{"compound": "single gas-phase pair of neutral Se and Nb atoms", "system": "vs. Ecm, classical scattering on the repulsive part of V(r), lowest state found", "method": "scalar-relativistic ωB97M-V", "remark": "not checked against measurements", "transport cross-section σtr at E = 100 eV [Å²]": 4.63, "transport cross-section σtr at E = 300 eV [Å²]": 2.87, "transport cross-section σtr at E = 1000 eV [Å²]": 1.52, "transport cross-section σtr at E = 3000 eV [Å²]": 0.809}
{"compound": "gas-phase reaction Zr(OH)3 → Zr(OH)2 + OH", "method": "ωB97M-V//PBE0-D3(BJ)", "remark": "not checked against measurements; spin-contaminated; a ground state's spin is unsure", "bond-breaking enthalpy at 298 K [kJ/mol]": 551.5, "G(products) − G(reactants) at 298 K and 1 bar [kJ/mol]": 515, "G(products) − G(reactants) at 500 K and 1 bar [kJ/mol]": 490, "G(products) − G(reactants) at 700 K and 1 bar [kJ/mol]": 464}
{"compound": "pristine (110) facet of W", "system": "ordered monolayer of the thiol C8H18S (R-SH → RS* + ½ H2, R = octyl), 3.54 molecules/nm², 1 per cell", "method": "rev-vdW-DF2", "remark": "this kind of calculation missed its lab check", "height of the monolayer's topmost atom above that of the uncoated surface, excluding hydrogen atoms [angstrom]": 8.8}
{"compound": "O-site N in amorphous In-Zn mixed oxide ([In]:[Zn] = 1:5)", "system": "O site with Zn nearest neighbors at 1.95, 1.96, 1.96 and 2.01 Å before doping, EC − EF = 0, energies referred to ½N2 and ½O2", "method": "r2SCAN", "remark": "a learned potential made the glass; not checked against measurements, and a related check on crystals missed; a single hole may be bound too weakly; one site in one model", "energy required to form the defect in charge state 0 [eV]": 4.49}
{"compound": "low quartz (SiO2)", "system": "germanium replacing silicon next to nitrogen replacing oxygen, charge -1, atom: N with 1 Si at 1.63 Å and 1 Ge at 1.72 Å, part of the defect", "method": "r2SCAN ΔSCF", "remark": "such values missed their lab check", "ΔEB(N 1s) relative to N_O (q = -1) [eV]": 0.55, "initial-state contribution to the N 1s core-level shift relative to substitutional N on the O site in charge state -1 [eV]": 0.83, "final-state contribution to the N 1s core-level shift relative to N on the O site in charge state -1 [eV]": -0.28}
{"compound": "reaction Mo(N(CH3)2)3(NH3)* → Mo(N(CH3)2)3* + NH3* on Mo/N-terminated β-Mo2N(001)", "method": "r2SCAN+rVV10//rev-vdW-DF2", "remark": "this method puts whole depositions too far uphill; the program warned about an electronic state", "reaction energy relative to isolated adsorbed species, without coadsorbate interactions [eV]": -0.99}
{"compound": "otherwise clean pseudomorphic Si0.5Ge0.5(001)-2×1 on Si (−2.0% in-plane strain)", "system": "reaction CH2* → CH* + H* (decomposition of an adsorbed fragment; the group's H moves to a surface Si atom that is two bonds from its site) bridging the two atoms of one dimer (Si and Si), in-plane supercell area 2.36 nm²", "method": "transition-state theory on RPBE//r2SCAN+rVV10", "remark": "r2SCAN+rVV10 missed its lab check on barriers; one random arrangement of the alloy", "log₁₀ of the first-order rate constant for barrier crossing at 400 °C, in s⁻¹": -2.2, "log₁₀ of the first-order rate constant for barrier crossing at 600 °C, in s⁻¹": 1.4, "log₁₀ of the first-order rate constant for barrier crossing at 800 °C, in s⁻¹": 3.6, "log₁₀ of the first-order rate constant for barrier crossing at 1000 °C, in s⁻¹": 5.2}
{"compound": "gas-phase reaction Se(OMe)2 → Se(OMe) + OMe", "method": "PBE0-D3(BJ)", "d(Se-O) to the leaving ligand in the reactant [angstrom]": 1.778, "total bond order to the leaving ligand (Wiberg-Mayer analysis)": 0.88, "relaxed force constant of the breaking bond [N/m]": 354, "Bader charge of the leaving ligand in the reactant [e]": -0.49, "bond snapping energy (electronic, unrelaxed fragments) [kJ/mol]": 247}
{"compound": "t-Hf0.25Zr0.75O2 (space group P42/nmc) with uncompensated vacancies on 1.56% of the O sublattice", "system": "zero stress, one Zr24Hf8O63 special quasirandom structure (SQS)", "method": "HSE06", "remark": "the same calculation in r2SCAN+rVV10 missed its lab check", "mean static k value at fixed strain": 56.2, "smallest principal component of the clamped static dielectric tensor": 18.2, "middle principal static relative permittivity at fixed strain": 73.9, "highest principal static relative permittivity at constant strain": 76.5}
{"compound": "gaseous LaHEt2", "system": "name: diethylhydridolanthanum", "method": "binary-encounter-Bethe (BEB) theory on Hartree-Fock orbitals with an ωB97M-V threshold", "remark": "not checked against measurements; Hartree-Fock's electronic state may differ from DFT's", "maximum total electron-impact ionization cross section [Å²]": 18.5, "electron energy at the peak of the ionisation cross section [eV]": 66}
{"compound": "beta-Si3N4", "space_group": "P63/m", "system": "C on Si's site next to P on Si's site, charge -3, C1 symmetry, local vibrational mode: the highest of 5 found about its light atoms, mainly a stretch of N-P", "method": "r2SCAN", "remark": "the defect has a further local mode, which wasn't calculated; further local modes may be missing", "harmonic vibrational frequency [cm⁻¹]": 1405, "harmonic vibrational frequency with one ¹⁴N atom 1.53 Å from the defect's P replaced by ¹⁵N [cm⁻¹]": 1367}
{"compound": "clean (100) surface of TiN", "system": "O atom (bonded to N, and to Ti of the surface) of intact adsorbed N2O, adsorption density 0.86 nm⁻²", "method": "RPBE ΔSCF on r2SCAN+rVV10 geometries", "remark": "its lab check passed, but had no case like this; at best metastable, as a reacted form is lower", "O 1s BE (vs. EF, one-point calibration to experiment) [eV]": 531.44}